We ran r2SCAN+rVV10 on Ce-alloyed polar Pca2₁ ZrO₂ with Ce on 6.25% of cation sites (clamped to the polar phase's (111) plane at +1% biaxial strain, in its own lowest orientation, one quasi-random Zr30Ce2O64 cell) (remark: not checked against measurements) and found that its min(a_pc, b_pc, c_pc) is 5.111 angstrom, its intermediate edge length of the pseudocubic cell is 5.129 angstrom and its longest pseudocubic axis is 5.310 angstrom.
When the band of the antisymmetric Hf-O stretch of OH bonded to Hf (one mode per cell) at the reacting site before the step Hf-O-H* + Hf(NMe2)4 → Hf-O-Hf(NMe2)3* + HNMe2 (earlier: HfCl4 binds at O-H and loses Cl as HCl, then H2O replaces the grafted group's Cl with OH, releasing HCl (three times)) on alpha-cristobalite SiO₂ (101) surface carrying 4.9 × 10¹⁴ single silanols/cm² (1.6 nm² cell) is calculated with DFT (PBEsol), the mean bond length ⟨r⟩ of the stretching bonds is 2.040 angstrom.
We ran HSE06 on r2SCAN geometries on a Zn atom (bonded to 4 O; 3.18 Å from the defect) at interstitial H (charge +1; as a hydroxyl; nearest metals Zn at 2.4 Å, Zn at 2.5 Å, In at 2.7 Å, In at 2.7 Å and Zn at 3.0 Å) in amorphous In-Zn oxide (In:Zn = 1:2) (remark: such values missed their lab check; a learned potential made the glass) and found that its ⁶⁷Zn quadrupolar coupling constant C_Q is -23.7 MHz.
We ran binary-encounter-Bethe (BEB) theory on G0W0 levels//ωB97X-D3(BJ) on gaseous AlMe2(NH2) (name: amidodimethylaluminium) (remark: this method missed its lab check) and found that its peak electron-impact total ionization cross section (TICS) is 12.6 Å².